amorphous InGaZnO4 generated with a cooling rate of 270 K/ps, O atom (bonded to 1 In, 1 Ga and 2 Zn; 3.76 Å from the defect) at interstitial H (charge +1; as a hydroxyl; nearest metals Zn at 2.3 Å, In at 2.6 Å, Ga at 2.6 Å, Zn at 2.7 Å and In at 3.0 Å)
functional: LAK on r2SCAN geometries
remark: such values missed their lab check; a learned potential made the glass
quadrupole coupling C_Q of ¹⁷O: 2.45 MHz